Within DFT (r2SCAN), a Ca/BeTe (001) Schottky junction is found to have an interface energy of -2.33 J/m².
Within DFT (r2SCAN), TiNi2Ga on Ga2AsSb(001) is found to have an interface energy of 0.89 J/m².
a Ca/ZnO (0001) Schottky junction was studied in DFT (r2SCAN), where its interface energy equals -7.99 J/m².
Within DFT (r2SCAN), Y3Si5 on GaP(110) is found to have an interface energy of 0.52 J/m².
a ScAg/ZnO (000-1) Schottky junction was studied in DFT (r2SCAN), where its interface energy equals -4.67 J/m².
a Ni2Ge/α-Ga2O3 (0001) Schottky junction was studied in DFT (r2SCAN), where its interface energy equals 0.58 J/m².
Within DFT (r2SCAN), W5Si3 on Si(111), with segregated P is found to have an interface energy of 1.11 J/m².
Within DFT (r2SCAN), a TiAl3/ZnS (001) Schottky junction is found to have an interface energy of 0.85 J/m².